compound & symmetry & functional & volume per atom [Å³ per atom] \\
\hline
HfMn2Co3Sb3 & Imm2 & r2SCAN meta-GGA & 17 \\
cesium cadmium indium telluride (CsCd$_2$InTe$_4$) & P3$_1$21 & HSE06 hybrid DFT & 39 \\
mercury molybdenum oxide (Hg$_4$MoO$_5$) & P2/c & r2SCAN+rVV10 & 18 \\
La2W3O12 & P-1 & r2SCAN0 & 18 \\
Au3NbTe4 & P2/m & r2SCAN+rVV10 & 26 \\
Rb7Th2PSe10 & Cm & r2SCAN+rVV10 & 35 \\
cesium zinc titanium oxide (Cs$_2$ZnTiO$_4$) & P2$_1$ & r2SCAN meta-GGA & 19 \\
Na$_8$SrCaFe$_6$(PO$_4$)$_8$ & P$\bar{1}$ & r2SCAN+U & 12 \\
magnesium cadmium tin oxide (MgCdSn$_2$O$_6$) & R3 & HSE06 hybrid DFT & 12 \\
intermetallic GdCo$_3$Ni$_2$ & P6/mmm & r2SCAN meta-GGA & 14 \\
SbSiTe3 & R-3 & r2SCAN+D4 & 33 \\
NaCaLa$_6$Al$_{12}$Th$_8$Si$_{12}$O$_{20}$ & R$\bar{3}$m & r2SCAN meta-GGA & 18 \\
Sn5TeS4 & Cmc21 & HSEsol & 25 \\
Sm$_2$GeO$_5$ & Pnma & r2SCAN meta-GGA & 14 \\
cesium rubidium indium antimonide (CsRbInSb$_2$) & Pnma & r2SCAN+rVV10 & 42 \\
cobalt germanide (Co$_3$Ge$_2$) & Pnma & r2SCAN meta-GGA & 13 \\